When HgCd3Zn3Se7 (mercury cadmium zinc selenide) (R3m) is calculated with PET-OMAD-S (machine-learned potential), the Hill-averaged shear modulus G_H is 19.46 GPa, the Young's modulus (Voigt–Reuss–Hill average) is 52.18 GPa, the elastic stiffness constant C11 is 82.90 GPa, the elastic stiffness constant C12 is 39.50 GPa, the elastic stiffness constant C13 is 37.35 GPa and the elastic stiffness constant C33 is 98.03 GPa. When the Ta-W-Al compound TaWAl6 (P-6m2) is calculated with EAM (force field), the volume is 16.9 Å3/atom. We ran rigid-ion Morse (force field) on Ge1 O4 Ti1 (F-43m) (at 1.5 GPa) (remark: without LO-TO splitting) and found that its highest-frequency Γ mode without LO–TO splitting is 1064 cm-1. We ran PET-MAD-S 1.6 (machine-learned potential) on TiMoC2 (R-3m) and found that its volume is 10.2 Å3/atom. When Cd2 Hg1 Mg2 Te6 Zn1 (C2) (+1% biaxial strain in the (100) plane) is calculated with PBE+D3(BJ), the theoretical direct gap E_g,dir is 0.739 eV. We ran LDA on an atomically thin sheet of Ga3 Se1 Te2 (+4.5% biaxial strain in its plane) and found that its E(ε) − E(0) is 28.26 meV per atom and its average in-plane stress (tensile positive) is 2.451 N/m. When Sc3InAl2N6 (scandium indium aluminum nitride) (C2) is calculated with HSE, the theoretical electronic band gap is 2.50 eV. We ran GGA-PBE on TiCrN (titanium chromium nitride) (P3m1) and found that its mean Fermi velocity ⟨v_F⟩ is 3.489 10⁵ m/s. We ran GGA-PBE on an atomically thin sheet of C1 I1 Y1 and found that its near-Fermi-level density of states (DOS, window half-width ≈ 0.2 eV) is 0.303 states/eV per atom. When SiGe (I-4m2) is calculated with GGA-PBE, the ρ is 4.850 g cm⁻³, the mean nearest-neighbour distance is 2.587 Å, the unit-cell parameter a is 4.985 Å, the unit-cell edge length c is 2.776 Å and the Ge-site bond length averaged over the 6 nearest neighbours is 2.650 Å. When silica (SiO2) (P6_322) (at 4 GPa) is calculated with HSE06@PBE, the theoretical electronic band gap is 7.40 eV. As measured, SiO2 (amorphous, fused silica) at ambient pressure has a band gap of 8.9 eV. We ran PET-MAD-S 1.6 (machine-learned potential) on HfTiN2 (hafnium titanium nitride) (P-6m2) (remark: without LO-TO splitting) and found that its highest-frequency Γ mode without LO–TO splitting is 681 cm-1. When LaYSc2O6 (lanthanum yttrium scandium oxide) (R32) (at 8 GPa) is calculated with rSCAN, the theoretical direct gap E_g,dir is 4.541 eV. We ran SevenNet-0 (machine-learned potential) on B1 C1 Nb4 P2 (P-3m1) and found that its Hill-averaged shear modulus G_H is 70.94 GPa, its Young's modulus (Voigt–Reuss–Hill average) is 190.5 GPa, its elastic stiffness constant C11 is 270.2 GPa, its elastic stiffness constant C12 is 157.1 GPa, its elastic stiffness constant C13 is 162.7 GPa and its elastic stiffness constant C33 is 316.5 GPa. We ran GGA-PBEsol on SnGeTe2 (Fd-3m) (remark: doubtful: the gap is so narrow that the bands may be crossed or inverted) and found that its theoretical electronic band gap is 0.07 eV. When rock-salt lanthanum monosulfide (at 1.5 GPa) is calculated with GGA-PBEsol, the near-Fermi-level density of states (DOS, window half-width ≈ 0.2 eV) is 0.528 states/eV per atom, the mean Fermi velocity ⟨v_F⟩ is 7.454 10⁵ m/s and the T_m is 2848 K. When LaS (Fm-3m) at ambient pressure is measured, the melting point is 2300 °C. We ran r²SCAN on NaSrTa2O6 (sodium strontium tantalum oxide) (Cmmm) and found that its volume is 12.7 Å3/atom. We ran MACE-MPA-0 (machine-learned potential) on scandium tantalate (ScTaO4) (I-4m2) and found that its elastic stiffness constant C44 is 40.73 GPa, its Poisson's ratio (Voigt–Reuss–Hill average) is 0.349, its longitudinal sound speed in the polycrystalline material is 6.346 km s⁻¹, its polycrystalline transverse sound velocity is 3.058 km s⁻¹ and its θ_D from elastic constants is 429.7 K. We ran LDA on W (Im-3m) and found that its elastic stiffness constant C44 is 154.2 GPa. As measured, W (Im-3m) has a C44 of 151 GPa (bcc, single crystal, 298 K). We ran SevenNet-0 (machine-learned potential) on the Pt-Ni-Ag-Cu compound PtNiAgCu5 (Pmm2) (+1.5% uniaxial strain along [001]) and found that its volume is 13.0 Å3/atom. When GaAl2As3 (gallium aluminum arsenide) (Imm2) (-3.6% uniaxial strain along [100], other dimensions held) is calculated with optB88-vdW (remark: doubtful), the conduction-band effective mass is 0.32 m₀. We ran MACE-MPA-0 (machine-learned potential) on Ge4N4OS (Cm) (-3% biaxial strain in the (001) plane) and found that its volume is 14.1 Å3/atom. We ran SevenNet-0 (machine-learned potential) on AlLuO3 (aluminum lutetium oxide) (P3m1) and found that its frequency of the lowest Γ-point optical mode (negative values denote imaginary frequencies) is 112.8 cm-1. We ran vdW-DF-C09 on HfVS4 (hafnium vanadium sulfide) (P-6m2) (no spin) and found that its near-Fermi-level density of states (DOS, window half-width ≈ 0.4 eV) is 0.507 states/eV per atom. We ran GGA-PBEsol on Hg2 Se2 Sn1 Te1 (Imm2) (on the lattice of Pb2SnSe2Te) and found that its near-Fermi-level density of states (DOS, window half-width ≈ 0.2 eV) is 0.366 states/eV per atom. We ran GGA-PBE on InScN2 (indium scandium nitride) (P3m1) and found that its theoretical direct gap E_g,dir is 1.375 eV. We ran PET-OMAD-S (machine-learned potential) on the Ni-Ag-Al compound NiAgAl3 (P3m1) and found that its volume is 15.4 Å3/atom. When Li3CuV2O6 (lithium copper vanadium oxide) (C2/m) is calculated with PBE+U, the unit-cell parameter a is 5.093 Å, the b-axis lattice constant is 9.076 Å, the unit-cell edge length c is 5.102 Å and the lattice angle β of the conventional cell is 105.6 °. When As1 In3 P1 Sb1 (P3m1) is calculated with GGA-PBE, the volume is 30.5 Å3/atom. We ran GGA-PBEsol on AlB2-type niobium diboride (P6/mmm) and found that its unit-cell parameter a is 3.094 Å, its unit-cell edge length c is 3.289 Å, its ρ is 6.973 g cm⁻³ and its mean nearest-neighbour distance is 2.000 Å. When NbB2 (P6/mmm) is measured, a = 3.086, c = 3.318 Å (AlB2 type) and the density is 6.97 g/cm³ (hexagonal). We ran GGA-PBEsol on PbHgAsBr (R3m) and found that its formation energy per atom is -0.15 eV atom⁻¹. When F2 H2 Li1 Lu1 (R3m) (at 8 GPa) is calculated with AM05, the theoretical electronic band gap is 3.27 eV.